[HSE] AlRhFeTi (No. 216), (1 1 1) slab, Fe termination above Al, from the bulk band edges: electron affinity = 2.88 eV
[HSE] CsEuBr3 (Pnma), (100) surface, ending in 2 Br over Cs, from the bulk band edges: ionization energy = 5.54 eV
[r²SCAN] La0.5Lu1.5O3 (Ia-3), random alloy: mixing energy = 34.4 meV/atom, interaction parameter = 0.458 eV per shared site, density = 8.45 g/cm³, volume above Vegard's law = -0.1 %
[r²SCAN+rVV10 with HSE06 band edges] stannite Cu2HgSiTe4 (I-42m), Al on Si's site, in the growth that favours it most: formation energy with Fermi level in mid gap = 0.11 eV
[HSE] AlCr5Se8 (F-43m), (111) surface, ending in Cr over 4 Se, from the bulk band edges: ionization energy = 6.68 eV
[r²SCAN] VIr2Al8 (Immm), (123) surface, ending in VIr2Al8 over VIr2Al8: outer atoms move out from slab middle (V) = -0.17 Å
[r²SCAN] C (No. 227), Mg_C–C_i pair (remark: Mg_C–C_i(+2) has rearranged away from the named sites): binding energy (positive if they attract) (Mg_C(+1) + C_i(+1) → Mg_C–C_i(+2)) = 7.48 eV
[r²SCAN with HSE06 band edges] Al2GaN3 (No. 9), point defect N_Ga: unpaired electrons (charge +2) = 0.00, unpaired electrons (charge +1) = 1, unpaired electrons (charge 0) = 0.00, unpaired electrons (charge -1) = 1, unpaired electrons (charge -2) = 0.00